Calculated properties

With r2SCAN-D4//ωB97X-D3(BJ), we obtain for the gas-phase DI channel e⁻ + CHF2Cl → 2e⁻ + CHFCl⁺ + F a 0 K thermochemical threshold energy of 13.42 eV.
With B2GP-PLYP-D3(BJ)//ωB97X-D3(BJ), we obtain for the gas-phase dissociative electron attachment e⁻ + SiF(OEt) → SiF + OEt⁻ (remark: not checked against measurements) a 0 K thermochemical threshold energy of 3.35 eV.
With r2SCAN-D4//ωB97X-D3(BJ), we obtain for the gas-phase ion-pair formation e⁻ + InMe2(NSi2H6) → InMe2⁺ + NSi2H6⁻ + e⁻ (remark: not checked against measurements) a 0 K thermochemical threshold energy of 6.47 eV.
With B2GP-PLYP-D3(BJ)//ωB97X-D3(BJ), we obtain for the gas-phase dissociative electron attachment e⁻ + SiH(NEt2) → Si(NEt2) + H⁻ (remark: not checked against measurements) a 0 K thermochemical threshold energy of 2.62 eV.
Calculations on the gas-phase ion-pair formation e⁻ + MoCp(NH2)2 → Mo(NH2)2⁺ + Cp⁻ + e⁻ with r2SCAN-D4//ωB97X-D3(BJ) (remark: not checked against measurements; a ground state's spin is unsure) yield a 0 K thermochemical threshold energy of 8.34 eV.
Calculations on the gas-phase dissociative ionization e⁻ + AlMe2(nPr) → AlMe(nPr) + CH3⁺ + 2 e⁻ with ωB97M-V//ωB97X-D3(BJ) (remark: not checked against measurements) yield a 0 K thermochemical threshold energy of 13.38 eV.
Calculations on dissociative electron capture by gaseous SnFI2 to give SnFI + I⁻ with ωB97M-V//ωB97X-D3(BJ) (remark: not checked against measurements) yield a 0 K thermochemical threshold energy of -2.17 eV.
With r2SCAN-D4//ωB97X-D3(BJ), we obtain for the gas-phase ion-pair formation e⁻ + InMe2Cl → InMeCl⁺ + CH3⁻ + e⁻ (remark: not checked against measurements) a 0 K thermochemical threshold energy of 9.54 eV.
Calculations on the gas-phase dissociative ionization e⁻ + GaH2(SMe) → GaH(SMe) + H⁺ + 2 e⁻ with B2GP-PLYP-D3(BJ)//ωB97X-D3(BJ) (remark: not checked against measurements) yield a 0 K thermochemical threshold energy of 16.87 eV.
With PBE0-D3(BJ)//ωB97X-D3(BJ), we obtain for the gas-phase dissociative ionization e⁻ + Ge(NHMe)(NEtMe) → Ge(NEtMe)⁺ + NHMe + 2 e⁻ (remark: not checked against measurements) a 0 K thermochemical threshold energy of 9.44 eV.
Calculations on the reaction NbO(NH2)2(g) + e⁻ → NbO(NH2)⁺(g) + NH2⁻(g) + e⁻ with r2SCAN-D4//ωB97X-D3(BJ) (remark: not checked against measurements) yield a 0 K thermochemical threshold energy of 10.71 eV.
With B2GP-PLYP-D3(BJ)//ωB97X-D3(BJ), we obtain for the gas-phase dissociative electron attachment e⁻ + Mo(O)Me → MoMe⁻ + O (remark: not checked against measurements; spin-contaminated) a 0 K thermochemical threshold energy of 5.78 eV.